Simulation summary

1. H interstitial in amorphous SnO2, Sn-bound H in charge state -1, bond length 1.72 Å, min. H···O separation 1.77 Å: DFT-r2SCAN (remark: a learned potential made the glass; this method's wavenumbers just missed their lab check) wavenumber of the stiffest harmonic H mode 1668 cm⁻¹, net Bader charge of H -0.17 e
2. hydrogen interstitial (H_i) in amorphous In-W oxide with In:W = 14:1, in charge state -1, with hydrogen bound to three indium atoms (1.79, 2.20, 2.43 Å) and 2.43 Å from the nearest oxygen: DFT-r2SCAN (remark: a learned potential made the glass; this method's wavenumbers just missed their lab check) wavenumber of the stiffest harmonic H mode 1596 cm⁻¹, net Bader charge of H -0.42 e